Calculated properties

* TS for C penetration into the Co/Si-terminated CoSi2(110) surface, 1.2 × 10¹⁴ C atoms/cm², between the preferred subsurface site in the top 2.15 Å and the preferred site 2.15–4.3 Å deep: rev-vdW-DF2 lower transverse-mode frequency of carbon in the rigid-lattice approximation 470 cm⁻¹, upper transverse-mode frequency of carbon in the rigid-lattice approximation 589 cm⁻¹
* interstitial C atom beneath the W(110) surface, 1.8 carbon atoms per nm², in the most stable of the sites lying 2.15 to 4.3 Å under the surface: rev-vdW-DF2 C vibrational frequency (lowest of three modes, frozen lattice) 544 cm⁻¹, C local vibrational mode (LVM) frequency, middle of three, host frozen 565 cm⁻¹, highest of three vibrational eigenfrequencies with only the C atom free to move 958 cm⁻¹
* atomic C on the stepped Mo(321) surface, 1.8 C atoms/nm², most stable site: rev-vdW-DF2 C vibrational frequency (lowest of three modes, frozen lattice) 344 cm⁻¹, C local vibrational mode (LVM) frequency, middle of three, host frozen 482 cm⁻¹, highest of three vibrational eigenfrequencies with only the C atom free to move 488 cm⁻¹
* one carbon atom introduced into the amorphous TiSi structure, in one cell, at the highest saddle of the easiest endless path, with nearby atoms Si 1.89, Ti 1.99, Ti 2.00, Ti 2.08 Å away: DFT (r2SCAN) (remark: a learned potential made the glass; no mode is imaginary here, as the unstable one also moves the host) C vibrational frequency (frozen host, lowest of three modes) 19 cm⁻¹, vibrational wavenumber of C in the frozen host (intermediate of three modes) 589 cm⁻¹, vibration frequency of the stiffest of the three carbon modes in a static host 646 cm⁻¹
* the transition state for diffusion of C into the Al/Rh-terminated RhAl(110) surface, 1.3 C atoms/nm², between its most stable site up to 2.15 Å deep and that 2.15 to 4.3 Å deep: rev-vdW-DF2 lower transverse-mode frequency of carbon in the rigid-lattice approximation 493 cm⁻¹, upper transverse-mode frequency of carbon in the rigid-lattice approximation 766 cm⁻¹
* atomic C adsorbate on the Ta(110) slab, lowest-energy site at a coverage of 1.6 C/nm²: rev-vdW-DF2 C vibrational frequency (lowest of three modes, frozen lattice) 299 cm⁻¹, C local vibrational mode (LVM) frequency, middle of three, host frozen 530 cm⁻¹, highest of three vibrational eigenfrequencies with only the C atom free to move 803 cm⁻¹
* C adsorbed on Si-terminated PtSi(011), axes b < a < c, 1.3 C atoms/nm², most stable site: rev-vdW-DF2 C vibrational frequency (lowest of three modes, frozen lattice) 250 cm⁻¹, C local vibrational mode (LVM) frequency, middle of three, host frozen 406 cm⁻¹, highest of three vibrational eigenfrequencies with only the C atom free to move 806 cm⁻¹
* an extra C atom in amorphous Ru50Ta50, in one cell, at the most stable site, with nearby atoms Ru 2.17, Ta 2.17, Ru 2.18, Ta 2.20, Ta 2.28, Ta 2.31, Ta 2.37 Å away: DFT (r2SCAN) (remark: a learned potential made the glass) C vibrational frequency (frozen host, lowest of three modes) 512 cm⁻¹, vibrational wavenumber of C in the frozen host (intermediate of three modes) 534 cm⁻¹, vibration frequency of the stiffest of the three carbon modes in a static host 605 cm⁻¹
* atomic C adsorbate on the Rh(110) slab, lowest-energy site at a coverage of 1.6 C/nm²: rev-vdW-DF2 C vibrational frequency (lowest of three modes, frozen lattice) 386 cm⁻¹, C local vibrational mode (LVM) frequency, middle of three, host frozen 454 cm⁻¹, highest of three vibrational eigenfrequencies with only the C atom free to move 654 cm⁻¹
* an extra C atom in amorphous Ti42Si8N50, in one cell, at the highest saddle of the easiest endless path, with nearby atoms Ti 1.99, Ti 2.01, Ti 2.13 Å away: DFT (r2SCAN) (remark: a learned potential made the glass; no mode is imaginary here, as the unstable one also moves the host) C vibrational frequency (frozen host, lowest of three modes) 110 cm⁻¹, vibrational wavenumber of C in the frozen host (intermediate of three modes) 482 cm⁻¹, vibration frequency of the stiffest of the three carbon modes in a static host 596 cm⁻¹
* interstitial C atom beneath the Ir(111) surface, 1.7 carbon atoms per nm², in the most stable of the sites lying 2.15 to 4.3 Å under the surface: rev-vdW-DF2 C vibrational frequency (lowest of three modes, frozen lattice) 589 cm⁻¹, C local vibrational mode (LVM) frequency, middle of three, host frozen 590 cm⁻¹, highest of three vibrational eigenfrequencies with only the C atom free to move 608 cm⁻¹
* subsurface interstitial C under the Pd(100) surface, 1.6 C atoms/nm², most stable site up to 2.15 Å deep: rev-vdW-DF2 C vibrational frequency (lowest of three modes, frozen lattice) 467 cm⁻¹, C local vibrational mode (LVM) frequency, middle of three, host frozen 531 cm⁻¹, highest of three vibrational eigenfrequencies with only the C atom free to move 532 cm⁻¹
* subsurface interstitial C under the Si-terminated NiSi2(111) surface, 2.0 C atoms/nm², most stable site up to 2.58 Å deep: rev-vdW-DF2 C vibrational frequency (lowest of three modes, frozen lattice) 245 cm⁻¹, C local vibrational mode (LVM) frequency, middle of three, host frozen 418 cm⁻¹, highest of three vibrational eigenfrequencies with only the C atom free to move 799 cm⁻¹
* one carbon atom introduced into the amorphous W2N structure, saddle point that sets the percolation threshold energy in one cell, nearby W at 1.92, 1.99 and 2.01 Å: DFT (r2SCAN) (remark: a learned potential made the glass; no mode is imaginary here, as the unstable one also moves the host) C vibrational frequency (frozen host, lowest of three modes) 94 cm⁻¹, vibrational wavenumber of C in the frozen host (intermediate of three modes) 615 cm⁻¹, vibration frequency of the stiffest of the three carbon modes in a static host 855 cm⁻¹
* the transition state for diffusion of C into the Ru(10-10) surface, 1.4 C atoms/nm², between its most stable site on the surface and that up to 2.15 Å deep: rev-vdW-DF2 lower transverse-mode frequency of carbon in the rigid-lattice approximation 517 cm⁻¹, upper transverse-mode frequency of carbon in the rigid-lattice approximation 646 cm⁻¹